When Pt in an interstitial position (Pt$_\text{i}$) in ferroelectric LiTaO$_3$ is calculated with r2SCAN with HSE06 band edges (remark: a lower state may be missing; such peaks were too low in GaN), the peak photon energy emitted if hole capture by the 0 charge state is radiative is 1.67 eV.
We ran HSE06 on the Y-H pair (Y$_\text{Hf}$–H$_\text{i}$) in HfSiO$_4$ (space group I4$_1$/amd) (charge -1, spin 1/2, about C1 symmetry, nucleus: O with 1 Si at 1.65 Å and 2 Hf at 2.13 to 2.20 Å, 2.11 Å from the atom with the most spin) (remark: this charge is never the stable one) and found that its ¹⁷O principal hyperfine coupling constant (smallest in magnitude) is -23.9 MHz, its ¹⁷O HFC principal value A$_{ii}$ (second largest in magnitude) is -24.0 MHz, its largest-magnitude principal value of the ¹⁷O hyperfine tensor is -51.1 MHz and its core correction A$_{1c}$ to the ¹⁷O Fermi-contact hyperfine coupling is 6.73 MHz.
When vacancy-assisted Bi migration in TiAlN$_2$ (titanium aluminum nitride) (space group I4$_1$/amd) (atomically ordered alloy, impurity substituting for nitrogen and paired with a vacant nitrogen site) is calculated with r²SCAN, the Bader charge on Bi at the saddle point is -1.41 e, the transition-state bismuth magnetic moment is 0 Bohr magnetons, the defect relaxation volume in the saddle-point configuration is 34.4 Å³, the shortest Bi–Al separation in the transition-state geometry is 2.38 Å, the shortest Bi–Ti separation in the transition-state geometry is 2.38 Å and the shortest Bi–N separation in the transition-state geometry is 2.74 Å.
When 2H-MoTe$_2$ (P63/mmc) with 6.25% of the Te atoms replaced by S (1.6×10²¹ cm⁻³) (layered bulk, neutral dopants in a periodic supercell, undoped r2SCAN+rVV10 lattice parameters, without SOC) is calculated with r2SCAN on r2SCAN+rVV10 geometries (remark: not checked against measurements; the conduction band edge is ill-defined), the energy of the lowest split conduction-band-edge level in the doped crystal relative to the undoped edge is -0.051 eV, the Bloch spectral weight of the lowest-lying level of the split CB edge is 36 %, the ΔE of the second-lowest split CBM level (doped minus undoped) is 0.094 eV and the spectral weight of the second-lowest CBM-derived level is 58 %.